Relaxed structures from a DFT study of BH3 adsorbed on Pt(111)

They can include metastable forms and reference structures, such as a clean host or a free molecule. Learned potentials proposed many of the starting structures, and made any amorphous part.

A slab (BH3Pt76), relaxed in rev-vdW-DF2 with the first 38 atoms held:
80
Lattice="12.1874 0 0 -6.0937 10.5546 0 0 0 22.5" pbc="T T F"
Pt 0 0 6
Pt 4.811 0.555 6
Pt 9.622 1.111 6
Pt 2.245 1.667 6
Pt 7.056 2.222 6
Pt -0.321 2.777 6
Pt 4.49 3.333 6
Pt 9.301 3.889 6
Pt 1.924 4.444 6
Pt 6.735 5 6
Pt -0.641 5.555 6
Pt 4.169 6.111 6
Pt -3.207 6.666 6
Pt 1.604 7.222 6
Pt 6.414 7.777 6
Pt -0.962 8.333 6
Pt 3.849 8.888 6
Pt -3.528 9.444 6
Pt 1.283 9.999 6
Pt 3.207 0.37 8.283
Pt 8.018 0.926 8.283
Pt 0.641 1.481 8.283
Pt 5.452 2.037 8.283
Pt 10.263 2.592 8.283
Pt 2.886 3.148 8.283
Pt 7.697 3.703 8.283
Pt 0.321 4.259 8.283
Pt 5.132 4.814 8.283
Pt -2.245 5.37 8.283
Pt 2.566 5.925 8.283
Pt 7.377 6.481 8.283
Pt 0 7.036 8.283
Pt 4.811 7.592 8.283
Pt -2.566 8.147 8.283
Pt 2.245 8.703 8.283
Pt -5.132 9.258 8.283
Pt -0.321 9.814 8.283
Pt 4.49 10.369 8.283
Pt 1.607 0.177 10.537
Pt 6.424 0.732 10.53
Pt 11.22 1.29 10.533
Pt 3.85 1.851 10.531
Pt 8.657 2.398 10.534
Pt 1.287 2.958 10.535
Pt 6.092 3.511 10.537
Pt -1.285 4.069 10.535
Pt 8.34 5.185 10.533
Pt 0.968 5.731 10.534
Pt -1.604 6.85 10.533
Pt 0.646 8.515 10.537
Pt -1.926 9.619 10.529
Pt 3.543 4.648 10.582
Pt 5.771 6.297 10.571
Pt 3.217 7.401 10.569
Pt -4.194 7.955 10.583
Pt 5.451 9.062 10.57
Pt 2.904 10.155 10.583
Pt 0.027 0.057 12.807
Pt 4.818 0.55 12.825
Pt 9.617 1.17 12.845
Pt 2.258 1.668 12.835
Pt 7.061 2.211 12.841
Pt -0.327 2.786 12.832
Pt 4.501 3.273 12.845
Pt 9.311 3.894 12.836
Pt 1.886 4.407 12.842
Pt 6.776 4.948 12.81
Pt -0.639 5.546 12.831
Pt -3.147 6.643 12.845
Pt 1.552 7.212 12.809
Pt -0.962 8.336 12.84
Pt -3.476 9.471 12.844
Pt 1.236 10.021 12.848
Pt 4.125 5.988 12.908
Pt 6.549 7.792 12.907
Pt 3.773 8.994 12.908
B 4.815 7.59 14.128
H 4.321 6.445 14.623
H 6.048 7.733 14.626
H 4.071 8.587 14.625

A slab (BH3Pt76), relaxed in rev-vdW-DF2 with the first 38 atoms held:
80
Lattice="12.1874 0 0 -6.0937 10.5546 0 0 0 22.5" pbc="T T F"
Pt 0 0 6
Pt 4.811 0.555 6
Pt 9.622 1.111 6
Pt 2.245 1.667 6
Pt 7.056 2.222 6
Pt -0.321 2.777 6
Pt 4.49 3.333 6
Pt 9.301 3.889 6
Pt 1.924 4.444 6
Pt 6.735 5 6
Pt -0.641 5.555 6
Pt 4.169 6.111 6
Pt -3.207 6.666 6
Pt 1.604 7.222 6
Pt 6.414 7.777 6
Pt -0.962 8.333 6
Pt 3.849 8.888 6
Pt -3.528 9.444 6
Pt 1.283 9.999 6
Pt 3.207 0.37 8.283
Pt 8.018 0.926 8.283
Pt 0.641 1.481 8.283
Pt 5.452 2.037 8.283
Pt 10.263 2.592 8.283
Pt 2.886 3.148 8.283
Pt 7.697 3.703 8.283
Pt 0.321 4.259 8.283
Pt 5.132 4.814 8.283
Pt -2.245 5.37 8.283
Pt 2.566 5.925 8.283
Pt 7.377 6.481 8.283
Pt 0 7.036 8.283
Pt 4.811 7.592 8.283
Pt -2.566 8.147 8.283
Pt 2.245 8.703 8.283
Pt -5.132 9.258 8.283
Pt -0.321 9.814 8.283
Pt 4.49 10.369 8.283
Pt 11.232 1.29 10.534
Pt 8.662 2.401 10.534
Pt 1.286 2.955 10.526
Pt 6.095 3.517 10.543
Pt -1.279 4.07 10.534
Pt 3.528 4.625 10.534
Pt 8.343 5.182 10.526
Pt 0.964 5.735 10.542
Pt 5.777 6.294 10.537
Pt 3.207 7.405 10.534
Pt 5.454 9.069 10.542
Pt 2.887 10.18 10.525
Pt 1.611 0.165 10.568
Pt 6.403 0.741 10.566
Pt 3.86 1.841 10.567
Pt -1.591 6.857 10.566
Pt -4.163 7.97 10.566
Pt 0.631 8.508 10.566
Pt -1.921 9.626 10.565
Pt 12.148 0.018 12.845
Pt 9.625 1.122 12.831
Pt 2.214 1.716 12.823
Pt 7.096 2.256 12.836
Pt -0.319 2.77 12.835
Pt 4.493 3.384 12.84
Pt 9.321 3.886 12.83
Pt 1.933 4.449 12.837
Pt 6.738 5.006 12.832
Pt -0.625 5.508 12.841
Pt 4.173 6.117 12.833
Pt -3.221 6.613 12.819
Pt 1.65 7.2 12.843
Pt 6.381 7.76 12.841
Pt 3.857 8.887 12.837
Pt 1.347 10.008 12.817
Pt 4.847 0.639 12.906
Pt -0.901 8.266 12.905
Pt -3.605 9.437 12.906
B -1.916 9.628 14.197
H 4.669 0.221 14.662
H -1.177 8.624 14.664
H -3.169 9.479 14.651
